First-principles data

compound	symmetry	case	method	result
NbBaP$_2$O$_8$	#12	+1.5% uniaxial deformation along [100]	r2SCAN+rVV10	energy relative to the unstrained structure 0.556 meV/atom; uniaxial tensile stress (negative in compression) 0.807 GPa
GaAl$_3$P$_2$As$_2$	#38	+0.8% uniaxial deformation along [100]	GFN1-xTB (tight binding)	energy relative to the unstrained structure 0.398 meV/atom; uniaxial tensile stress (negative in compression) 0.723 GPa
SrPb3S4	R-3m	+0.5% uniaxial strain along [1-100]	mBEEF	energy relative to the unstrained structure 0.113 meV/atom; uniaxial tensile stress (negative in compression) 0.347 GPa
SnPb$_4$S$_4$Se	#166	(0001) plane strained biaxially by +2%, remaining dimensions unchanged	PET-MAD-S 1.6 (machine-learned potential)	energy relative to the unstrained structure 7.717 meV/atom; mean biaxial stress (tension positive) 2.206 GPa
Li$_3$FrS$_2$	#164	+2% isotropic strain within the (10-10) plane	DFT-PBEsol	energy relative to the unstrained structure 0.920 meV/atom; mean biaxial stress (tension positive) 0.221 GPa
Bi$_2$SrBaS$_5$	#8	+3.6% [100]/[010] shear strain	SevenNet-l3i5 (machine-learned potential)	energy relative to the unstrained structure 2.518 meV/atom; τ 0.746 GPa
rocksalt yttrium(III) nitride	-	+3% uniaxial deformation along [001]	DFT-PBEsol	energy relative to the unstrained structure 11.04 meV/atom; uniaxial tensile stress (negative in compression) 7.975 GPa
W$_5$TaTi$_2$	#12	+4.5% isotropic strain within the (001) plane	EAM (force field)	energy relative to the unstrained structure 74.53 meV/atom; mean biaxial stress (tension positive) 14.96 GPa
fluorite-type Sn$_2$Pt	#225	+1% isotropic strain within the (111) plane	PET-OMAD-S (machine-learned potential)	energy relative to the unstrained structure 0.459 meV/atom; mean biaxial stress (tension positive) 0.431 GPa
gallium(II) oxide	#71	+4.5% isotropic strain within the (001) plane	DFT-PBEsol	energy relative to the unstrained structure 35.85 meV/atom; mean biaxial stress (tension positive) 9.540 GPa
AuLaSrSTe$_2$	#63	-1.6% isotropic strain within the (001) plane	DFT-PBEsol	energy relative to the unstrained structure 4.512 meV/atom; mean biaxial stress (tension positive) -1.660 GPa
YWN3	R3c	-3% uniaxial strain along [11-20]	DFT-PBEsol	energy relative to the unstrained structure 6.889 meV/atom; uniaxial tensile stress (negative in compression) -6.396 GPa
Sc$_2$GeTe	#194	+3.6% uniaxial deformation along [11-20]	MACE-MPA-0 (machine-learned potential)	energy relative to the unstrained structure 8.263 meV/atom; uniaxial tensile stress (negative in compression) 3.120 GPa
indium monoantimonide	-	+2% uniaxial deformation along [110]	DFT-r2SCAN	energy relative to the unstrained structure 2.408 meV/atom; uniaxial tensile stress (negative in compression) 1.118 GPa
Be$_2$SSe	#115	-1.6% uniaxial deformation along [110]	DFT-r2SCAN	energy relative to the unstrained structure 1.488 meV/atom; uniaxial tensile stress (negative in compression) -1.808 GPa
Fe2CrCSn	P4/mmm	+3% uniaxial strain along [001], other dimensions held	PET-OMat-S (machine-learned potential)	energy relative to the unstrained structure 8.975 meV/atom; uniaxial tensile stress (negative in compression) 7.518 GPa
Ba$_2$N$_2$Br	#15	-1.6% uniaxial deformation along [100]	PET-MAD-S 1.6 (machine-learned potential)	energy relative to the unstrained structure 0.813 meV/atom; uniaxial tensile stress (negative in compression) -0.641 GPa
TlLi$_2$PO$_4$	#121	-1% uniaxial deformation along [100]	PET-MAD-S 1.6 (machine-learned potential)	energy relative to the unstrained structure 0.112 meV/atom; uniaxial tensile stress (negative in compression) -0.333 GPa
La2O2Se	I4/mmm	+0.5% biaxial strain in the (001) plane	DFT-PBEsol	energy relative to the unstrained structure 0.490 meV/atom; mean biaxial stress (tension positive) 0.898 GPa
gallium monosulfide	#160	+3% isotropic strain within the (0001) plane	DFT (LDA)	energy relative to the unstrained structure 15.26 meV/atom; mean biaxial stress (tension positive) 3.913 GPa
SnGe5S2Te4	Cm	+2% uniaxial strain along [100], other dimensions held	DFT-PBEsol	energy relative to the unstrained structure 2.690 meV/atom; uniaxial tensile stress (negative in compression) 1.621 GPa
platinum	-	+2% uniaxial deformation along [111]	PET-MAD-S 1.6 (machine-learned potential)	energy relative to the unstrained structure 2.029 meV/atom; uniaxial tensile stress (negative in compression) 2.167 GPa
Ga5PAsSb3	R3m	+1% uniaxial strain along [11-20]	PBE0	energy relative to the unstrained structure 0.913 meV/atom; uniaxial tensile stress (negative in compression) 1.098 GPa
NaRb2TlF6	R-3	-2.25% biaxial strain in the (0001) plane, other dimensions held	DFT-PBEsol	energy relative to the unstrained structure 5.130 meV/atom; mean biaxial stress (tension positive) -2.256 GPa